formula; system; method; remark; result
wurtzite-structure GaN containing 16.7 at.% zinc and 16.7 at.% hafnium relative to total cations; (0001)-oriented film at -2% biaxial strain, single Ga32Zn8Hf8N48 special quasirandom structure; HSE06 on r²SCAN+rVV10 geometries; this method missed its lab check; calculated band gap (counting any defect levels) 2.55 eV
H-covered Si(001)-2×1; "reaction Si2H6(g) + H* → Si2H5* + H2(g) (exchange with a surface group; the molecule's Si atom gives one of its own H atoms to the leaving group, and takes the surface's) at a surface Ge atom next to Si, 2.36 nm² cell"; rev-vdW-DF2//r²SCAN+rVV10; not checked against measurements; "adsorption energy before reaction (negative if bound) -0.35 eV; reaction energy (from the separated reactants to the separated products) -0.49 eV; reaction energy (from the separated reactants to the adsorbed products, before desorption) -0.54 eV; desorption energy of the gaseous product 0.05 eV"
ligand exchange [Zn(H2O)6]²⁺ + NO2⁻ ⇄ [Zn(NO2)(H2O)4]⁺ + 2 H2O in aqueous medium; ligand, in any protonation state: nitrite; PBE0-D3(BJ)/SMD//B3LYP-D4 with no outer waters; "the same calculation in ωB97M-V/SMD missed its lab check; the method's mean absolute error on like measurements is 8.8 log units"; log10 of the binding constant at 25 °C 4.7
amorphous SiO2 with 4.1×10¹⁴ OH/cm²; "reaction O-H* + WCl5 → O-WCl4* + HCl at a full inhibitor layer of (dimethylamino)trimethylsilane (bound by SiMe3(NMe2) + H* → SiC3H9* + C2H7N; 2.8 per nm²), 10 Pa gas pressure, 1.45 nm² cell"; transition-state theory on optB88-vdW//r²SCAN+rVV10; "not checked against measurements; one patch of a glass that a learned potential made; the slab has a lower form; with estimated vibrations"; log10 of the rate constant of the reaction from the adsorbed state in s⁻¹ (400 °C) -3.8
pristine (100) surface of TiN; "reaction [C4H9S]* + Mo(cht)(CO)3 → [C4H9S]Mo(cht)(CO)2* + CO (Mo(cht)(CO)3 = tricarbonyl(cycloheptatriene)molybdenum) at a full inhibitor layer of butanethiol (bound by BuSH → C4H9S* + ½ H2; 5.6 per nm²), less one molecule per cell,, 10 Pa gas pressure, 1.78 nm² cell"; transition-state theory on optB88-vdW//r²SCAN+rVV10; "not checked against measurements; a higher saddle may lie on the way; a spectator ligand has slipped on or left its metal; from a constrained structure, not a true saddle; the reference layer relaxed to a lower form; the true top may be higher; with estimated vibrations"; "log10 of the net rate per site in s⁻¹, ignoring competing reactions (150 °C) -31.2; log10 of the net rate per site in s⁻¹, ignoring competing reactions (250 °C) -25.9; log10 of the net rate per site in s⁻¹, ignoring competing reactions (350 °C) -22.2"
elementary step CH3CH2C(O)CCHCHCH* + O* → CH3CH2C(O)CCHCHC* + OH* on Co(0001); -; optB88-vdW//rev-vdW-DF2; the same calculation in rev-vdW-DF2 missed its lab check; activation barrier from the separately adsorbed reactants 1.21 eV
surface step SiN(ads) → N(ads) + Si(ads) on NbSi2(10-12) with Si termination; -; r²SCAN+rVV10//rev-vdW-DF2; the same calculation in rev-vdW-DF2 missed its lab check; activation barrier from the adsorbed reactant 1.07 eV
otherwise H-terminated GaN(0001) with one Al atom substituted at the nearest equivalent top-layer site not bonded to the reaction site; reaction CH3* + H* → CH4(g) (recombinative desorption) at two neighbouring top atoms (Ga-CH3 and Ga-H), H coverage of 3/4 monolayer, surface supercell of 1.05 nm²; rev-vdW-DF2//r²SCAN+rVV10; r2SCAN+rVV10 missed its lab check on barriers; "activation barrier 2.31 eV; reverse barrier (from the adsorbed products) 0.59 eV"
NiSi2(s) formation via Ni(CH2CHCH2)2(g) + 2/3 Si3H8(g) → NiSi2(s) + 2 CH3CHCH2(g) + 5/3 H2(g); -; ωB97M-V with measured sublimation enthalpies and rev-vdW-DF2's formation energy of the solid; this method missed its lab check; reaction enthalpy at 298 K -3.86 eV
Si(111) with every top Si atom bearing a single H; etch step (*Si)3SiH + HF(g) + H2O(g) → (*Si)3SiF + H2(g) + H2O(g) (HF replacing H, with H2O as the proton's relay), cell area 1.15 nm²; r²SCAN+rVV10; -; "zero-point correction to the activation barrier (from the adsorbed state) -0.04 eV; zero-point correction to the transition-state energy (relative to the separated reactants) 0.11 eV; zero-point correction to the co-adsorption energy of both molecules before reaction 0.15 eV; zero-point correction to the reaction energy (from the separated reactants to the separated products) -0.12 eV"
gas-phase ligand exchange Ru(EtCp)(dmpd) + Al(CH3)3 → Ru(EtCp)(CH3) + Al(dmpd)(CH3)2; dmpd: 2,4-dimethylpentadienyl; PW6B95-D3(BJ)//ωB97X-D3(BJ); not checked against measurements; reaction enthalpy at 298 K 261.6 kJ/mol
organosilicate glass (SiCOH) with 25% of its bridges as Si-CH2-Si (Si32C16O48H32 model); one Kr atom, lowest-energy site in one cell, centered 3.37 Å from the nearest atom of the pristine glass, shortest contact Kr–H 3.39 Å; r²SCAN on r²SCAN+rVV10 geometries; "not checked against measurements; the glass is a bond-switching model"; solution energy (from the free gas, negative if bound) -0.10 eV
hydrogen interstitial defect in amorphous In-Ga-Zn oxide of metal composition In:Ga:Zn = 1:1:2; sample #6 (162 atoms), Fermi level at the CBM, relative to ½H2; HSE06 (relaxed in HSE06); "a learned potential made the glass; the activation energy is too high, to judge by measurements"; lowest formation energy plus long-range migration barrier (charge +1) 0.30 eV
vacancy-compensated Cd-doped ZrO2 in the antipolar Pbca structure, 6.25% Cd on cation sites, 3.12% V_O on O sites; 0 GPa, Zr30Cd2O62 quasirandom supercell, single configuration; PBEsol; not checked against measurements; calculated band gap (counting any defect levels) 3.25 eV
wurtzite GaN with Mg on 12.5% of the cation sites and Si on 12.5% of the cation sites; stress-free, one quasi-random Ga36Mg6Si6N48 cell; r²SCAN+rVV10; -; "mean Born effective charge of Ga (perpendicular to c) 2.63 e; mean Born effective charge of Ga (along c) 2.76 e; mean Born effective charge of Si (perpendicular to c) 3.15 e; mean Born effective charge of Si (along c) 3.22 e; mean Born effective charge of Mg (perpendicular to c) 1.86 e; mean Born effective charge of Mg (along c) 1.99 e"
hydroxyl-covered wurtzite-type ZnO(0001) bearing 5.6 bridge-bonded OH groups per square nanometer; "surface Zn atom (bonded to 3 O, and to O of the adsorbate; 1.4 Å below the adsorbate-free surface's top heavy atom) beside the adsorbed product of the step OH* + CF3COOH → O2CCF3* + H2O, areal coverage of 0.92 per square nanometer"; r²SCAN ΔSCF on r²SCAN+rVV10 geometries; "its lab check passed, but had no case like this; the slab has an unscreened polarization field; the slab's own field lowers the top's lines by roughly 0.2 eV against the substrate's; the product may have lower forms"; "core-level Zn 2p3/2 binding-energy shift (relative to the substrate's own line) 0.16 eV; initial-state part of the Zn 2p3/2 shift (relative to the substrate's own line) 0.00 eV"